First-principles data

Formula	Symmetry	Case	Method	Remark	Result
amorphous SiO2 with an amorphous Hf0.5Zr0.5O2 overlayer	-	O atom (bonded to 3 Hf at 2.00 to 2.21 Å; 3.5 Å from the defect's centre; 4.4 Å into the amorphous Hf0.5Zr0.5O2 from the interface) at interstitial H (charge -1; 3.0 Å into the amorphous Hf0.5Zr0.5O2 from the interface) in a stack	HSE06 ΔSCF	atoms' shifts narrowly missed their lab check; one small model of the interface	EB(O 1s, with defect) − EB(O 1s, same atom without defect) -0.12 eV
A-type lanthanum sesquioxide	-	Ge–vacancy complex (Ge_La–V_La), charge -2, atom: O with 3 La at 2.28 to 2.30 Å, 2.5 Å from the defect	r2SCAN ΔSCF	such values missed their lab check	O 1s BE shift referenced to the same crystallographic site in the pristine host -0.59 eV; O 1s core-level shift with respect to the site-averaged pristine bulk value -0.46 eV; initial-state O 1s binding-energy shift with respect to the corresponding site in the pristine crystal -0.56 eV; final-state relaxation contribution to the O 1s BE shift from the perfect-lattice value at the same site -0.03 eV
NH/TiN(111) (1 ML, bulk-continuation N sites)	-	O atom (in HO2; bonded to O, and to Ti of the surface) of reacted O3 (split into HO2 (with H from the slab, on Ti) and O (on Ti)), adsorption density 1.08 nm⁻²	r2SCAN ΔSCF on r2SCAN+rVV10 geometries	not checked against measurements; an idealized termination; other products may be lower	core-level O 1s binding-energy shift (relative to O bonded to 2 O in gaseous O3, after adding the adsorbate-free surface's work function) -13.89 eV; initial-state part of the O 1s shift (relative to O bonded to 2 O in gaseous O3, after adding the adsorbate-free surface's work function) -9.93 eV; final-state (screening) part of the O 1s shift (relative to O bonded to 2 O in gaseous O3, after adding the adsorbate-free surface's work function) -3.96 eV
monoclinic zirconium(IV) oxide	#14	Au on the Zr site (Au_Zr), charge -1, atom: O with 1 Au at 1.96 Å and 2 Zr at 2.05 to 2.22 Å, 2.0 Å from the defect	PBEsol ΔSCF on r2SCAN geometries	such values missed their lab check	O 1s BE shift referenced to the same crystallographic site in the pristine host 0.20 eV; O 1s core-level shift with respect to the site-averaged pristine bulk value -0.02 eV
SiO2 on (001)-oriented Si with 1.5% compressive biaxial strain applied	-	added O atom (bonded to 2 Si at 1.61 to 1.62 Å with an angle of 157°; 4.1 Å into the amorphous SiO2 from the interface) at interstitial O (charge -1; spin moment 1 μB; 4.1 Å into the amorphous SiO2 from the interface) in a stack	HSE06 ΔSCF	atoms' shifts narrowly missed their lab check; one small model of the interface; the mean of any spin-split line; includes a wider rearrangement of the stack; atoms move off their sites; a lower structure may be missing; not converged with the cell's size	O 1s binding energy shift relative to the average inside the defect-free amorphous SiO2 -0.57 eV
HfO2/nitrided SiO2 bilayer on a (001)-oriented silicon substrate	-	O atom (bonded to 2 Si at 1.64 to 1.66 Å with an angle of 139°; 2.0 Å from the defect's centre; 0.1 Å into the Si from the Si/SiO2 interface at the channel's lower face) at a Si dangling bond (backed by two Si and one O) with added F (charge 0; 0.2 Å into the amorphous SiO2 from the Si/SiO2 interface at the channel's lower face) in a stack	HSE06 ΔSCF	atoms' shifts narrowly missed their lab check; one small model of the interface	EB(O 1s, with defect) − EB(O 1s, same atom without defect) 0.16 eV
β-gallium sesquioxide	-	Mg–S complex (Mg_Ga–S_O), charge +1, on the Ga site with 6 O at 1.94 to 2.07 Å and the O site with 3 Ga at 1.84 to 1.94 Å, atom: O with 1 S at 1.70 Å and 2 Ga at 1.96 to 2.18 Å, 1.7 Å from the defect	HSE06 ΔSCF on r2SCAN geometries	such values missed their lab check	O 1s BE shift referenced to the same crystallographic site in the pristine host 2.32 eV; O 1s core-level shift with respect to the site-averaged pristine bulk value 2.09 eV
HfO2(-111) (monoclinic, hydroxylated, 2.3 terminal OH nm⁻² + 2.3 bridging OH nm⁻²)	-	O atom (in C8H18HfO2; bonded to C and Hf) of the adsorbed product of the step O-H* + O-Hf(OtBu)3* → (O)2Hf(OtBu)2* + tBuOH (earlier: Hf(OtBu)4 binds at O-H and loses OtBu as tBuOH), adsorption density 0.76 nm⁻²	PBEsol ΔSCF on r2SCAN+rVV10 geometries	not checked against measurements; the product may have lower forms	core-level O 1s binding-energy shift (relative to O bonded to C and Hf in gaseous Hf(OtBu)4) -0.19 eV
amorphous In-Ga-Zn oxide (In:Ga:Zn = 3:2:1)	-	O atom (neighbours In at 2.06 Å (which has 6 O), In at 2.13 Å (5 O), Zn at 2.14 Å (5 O), In at 2.37 Å (4 O); 3.51 Å from the defect) at an O vacancy holding one H (charge -1; as H on metal; the missing O was bonded to 2 In, 1 Ga and 1 Zn; nearest metals Ga at 1.6 Å, In at 2.1 Å, In at 2.2 Å, Zn at 2.9 Å and Zn at 3.0 Å)	r2SCAN ΔSCF	not checked against measurements; a learned potential made the glass; it may ionize in a larger cell; metals trap two of the electrons, and in HSE06 such forms are almost never as stable as charge +1; without the cell's charged background, about 0.2 eV higher per unit of positive charge	O 1s BE shift vs. mean O BE of the defect-free film -0.78 eV
amorphous InGa3Zn2O8 with an amorphous Al2O3 overlayer	-	O atom (bonded to 3 Al at 1.80 to 2.06 Å; 5.1 Å from the defect's centre; 3.2 Å into the amorphous Al2O3 from the interface) at an O vacancy (charge 0; 1.2 Å into the amorphous Al2O3 from the interface) in a stack	r2SCAN ΔSCF on HSE06 geometries	atoms' shifts narrowly missed their lab check; one small model of the interface; includes a wider rearrangement of the stack; atoms move off their sites	O 1s binding energy shift relative to the average inside the defect-free amorphous Al2O3 -0.02 eV
SiO2 on 4H-SiC(0001) and (000-1)	-	O atom (bonded to 3 Si at 1.80 to 1.90 Å; 2.6 Å from the defect's centre; 0.4 Å into the 4H-SiC from the interface at the C face (000-1) of 4H-SiC) at a Si vacancy (charge +1; spin moment 1 μB; 1.4 Å into the 4H-SiC from the interface at the C face (000-1) of 4H-SiC) in a stack	PBEsol ΔSCF on HSE06 geometries	atoms' shifts narrowly missed their lab check; one small model of the interface; the mean of any spin-split line; atoms move off their sites; includes this model's interface dipole	O 1s binding energy shift relative to the average inside the defect-free amorphous SiO2 1.32 eV
amorphous mixed oxide of indium, gallium and zinc in the atomic proportions 5:1:3	-	O atom (neighbours Ga at 1.84 Å (which has 4 O), Zn at 1.94 Å (4 O), In at 2.13 Å (5 O); 2.44 Å from the defect) at an O vacancy with one H 2.4 Å away (charge -1; as H on metal; the missing O was bonded to 2 In, 1 Ga and 1 Zn; the metals nearest to the vacant site are In at 1.5 Å, In at 1.8 Å, Zn at 2.6 Å, Ga at 2.9 Å and Zn at 3.7 Å)	HSE06 ΔSCF on r2SCAN geometries	not checked against measurements; a learned potential made the glass; it may ionize in a larger cell; metals trap two of the electrons, and in HSE06 such forms are almost never as stable as charge +1; without the cell's charged background, about 0.2 eV higher per unit of positive charge	O 1s BE shift vs. mean O BE of the defect-free film -0.38 eV
pristine copper (111) substrate	-	O atom (bonded to C and Sn, and to 2 Cu of the surface) of intact adsorbed Sn(OMe)4, adsorption density 1.14 nm⁻²	PBEsol ΔSCF on r2SCAN+rVV10 geometries	not checked against measurements; partly dissociated, with a bond stretched by over 18%	core-level O 1s binding-energy shift (relative to O bonded to C and Sn in gaseous Sn(OMe)4, after adding the adsorbate-free surface's work function) -1.81 eV
amorphous Ga-Zn oxide (Ga:Zn = 1:5)	-	O atom (neighbours Ga at 1.94 Å (which has 3 O), Zn at 1.99 Å (4 O), Zn at 2.04 Å (4 O), Zn at 2.05 Å (4 O); 3.47 Å from the defect) at an O vacancy holding one H (charge -1; as H on metal; the missing O was bonded to 1 Ga and 3 Zn; nearest metals Ga at 1.6 Å, Zn at 1.7 Å, Zn at 2.1 Å, Zn at 2.2 Å and Zn at 3.0 Å)	HSE06 ΔSCF on r2SCAN geometries	not checked against measurements; a learned potential made the glass; it may ionize in a larger cell; metals trap two of the electrons, and in HSE06 such forms are almost never as stable as charge +1; without the cell's charged background, about 0.2 eV higher per unit of positive charge	O 1s BE shift vs. mean O BE of the defect-free film -0.14 eV
amorphous HfO2 on monolayer WS2	-	O atom (bonded to 3 Hf at 2.00 to 2.18 Å; 2.4 Å from the defect's centre; 4.1 Å into the amorphous HfO2 from the interface) at an O vacancy (charge +1; spin moment 1 μB; 3.2 Å into the amorphous HfO2 from the interface) in a stack	PBEsol ΔSCF on HSE06+D3(BJ) geometries	atoms' shifts narrowly missed their lab check; one small model of the interface; the mean of any spin-split line	EB(O 1s, with defect) − EB(O 1s, same atom without defect) 0.40 eV
alpha-Al2O3	R-3c	La on Al's site next to interstitial O, charge -2, atom: O with 4 Al at 1.86 to 1.90 Å and 4 O at 2.19 to 2.40 Å, part of the defect	r2SCAN ΔSCF	such values missed their lab check	ΔEB(O 1s) relative to the perfect crystal -2.11 eV; initial-state component of the oxygen 1s XPS chemical shift, referenced to the defect-free host -2.19 eV; final-state term of the O 1s CLS (referenced to the defect-free bulk) 0.08 eV
HfO2/SiO2 on strained Si0.5Ge0.5(001) lattice-matched in plane to Si	-	added O atom (bonded to 1 H at 0.96 Å and 1 Si at 1.64 Å with an angle of 118°; 0.3 Å into the amorphous SiO2 from the Si0.5Ge0.5/SiO2 interface at the channel's upper face) at a Si dangling bond (backed by one Ge, one O and one Si) with added OH (charge 0; 0.2 Å into the amorphous SiO2 from the Si0.5Ge0.5/SiO2 interface at the channel's upper face) in a stack	HSE06 ΔSCF	atoms' shifts narrowly missed their lab check; one small model of the interface; the alloy is an ordered stand-in	shift in the oxygen 1s binding energy from its average in the interior of the amorphous SiO2 on the channel's upper face in the structure without the defect -0.53 eV
SiO2 on InGaZnO4 (both amorphous, model 2)	-	O atom (bonded to 2 Si at 1.61 to 1.62 Å with an angle of 138°; 3.1 Å from the defect's centre; 2.3 Å into the amorphous SiO2 from the interface) at an O vacancy with added F (charge +1; 0.5 Å into the amorphous SiO2 from the interface) in a stack	r2SCAN ΔSCF on HSE06 geometries	atoms' shifts narrowly missed their lab check; one small model of the interface; includes a wider rearrangement of the stack	EB(O 1s, with defect) − EB(O 1s, same atom without defect) -0.42 eV
a-GaZnO (Ga:Zn = 1:2)	-	O atom (neighbours Zn at 1.92 Å (which has 4 O), Zn at 1.93 Å (4 O), Zn at 2.02 Å (3 O), Zn at 2.06 Å (5 O); 3.53 Å from the defect) at an O vacancy (charge 0; the missing O was bonded to 1 Ga and 3 Zn; nearest metals Zn at 1.7 Å, Zn at 1.8 Å, Zn at 1.9 Å, Ga at 3.0 Å and Zn at 3.2 Å)	r2SCAN ΔSCF	not checked against measurements; a learned potential made the glass; includes a lasting rearrangement of the glass	O 1s BE shift vs. mean O BE of the defect-free film -0.75 eV
amorphous mixed oxide of indium, gallium and zinc in the atomic proportions 10:1:1	-	O atom (neighbours In at 2.11 Å (which has 5 O), In at 2.15 Å (6 O), In at 2.23 Å (4 O), In at 2.38 Å (6 O); 1.89 Å from the defect) at an O vacancy (charge 0; the missing O was bonded to 3 In; nearest metals In at 2.1 Å, In at 2.2 Å, In at 2.8 Å, In at 3.6 Å and In at 3.6 Å)	HSE06 ΔSCF on r2SCAN geometries	not checked against measurements; a learned potential made the glass; it may ionize in a larger cell; includes a lasting rearrangement of the glass	O 1s BE shift vs. mean O BE of the defect-free film 0.03 eV
amorphous mixed oxide of indium, gallium and zinc in the atomic proportions 4:1:1	-	O atom (neighbours Ga at 1.85 Å (which has 5 O), In at 2.17 Å (6 O), In at 2.23 Å (7 O), Zn at 2.46 Å (5 O); 2.44 Å from the defect) at interstitial H (charge -1; as H on metal; nearest metals Zn at 1.6 Å, In at 1.9 Å, Ga at 2.8 Å, In at 2.9 Å and Ga at 3.0 Å)	r2SCAN ΔSCF	not checked against measurements; a learned potential made the glass; usually not the lowest form at this charge; includes a lasting rearrangement of the glass; without the cell's charged background, about 0.2 eV higher per unit of positive charge	O 1s BE shift vs. mean O BE of the defect-free film -0.89 eV
amorphous Al2O3 with an amorphous ZrO2 overlayer	-	O atom (bonded to 3 Al at 1.75 to 1.87 Å; 3.7 Å from the defect's centre; 1.7 Å into the amorphous Al2O3 from the interface) at an O vacancy (charge 0; 3.0 Å into the amorphous Al2O3 from the interface) in a stack	r2SCAN ΔSCF on HSE06 geometries	atoms' shifts narrowly missed their lab check; one small model of the interface	EB(O 1s, with defect) − EB(O 1s, same atom without defect) -0.05 eV
a-InGaO (In:Ga = 1:2)	-	O atom (neighbours Ga at 1.85 Å (which has 4 O), Ga at 1.89 Å (5 O), Ga at 1.94 Å (5 O); 2.37 Å from the defect) at an O vacancy with one H 4.3 Å away (charge +1; as H on metal; the missing O was bonded to 1 In and 2 Ga; the metals nearest to the vacant site are Ga at 1.9 Å, In at 2.0 Å, Ga at 2.3 Å, In at 2.9 Å and Ga at 3.5 Å)	r2SCAN ΔSCF	not checked against measurements; a learned potential made the glass; without the cell's charged background, about 0.2 eV higher per unit of positive charge	O 1s BE shift vs. mean O BE of the defect-free film -0.16 eV
amorphous SiO2 with an amorphous Al2O3 overlayer	-	O atom (bonded to 2 Si at 1.57 to 1.78 Å with an angle of 152°; 2.3 Å from the defect's centre; 5.6 Å into the amorphous SiO2 from the interface) at interstitial H (charge -1; 4.5 Å into the amorphous SiO2 from the interface) in a stack	HSE06 ΔSCF	atoms' shifts narrowly missed their lab check; one small model of the interface; includes this model's interface dipole	O 1s binding energy shift relative to the average inside the defect-free amorphous Al2O3 -2.26 eV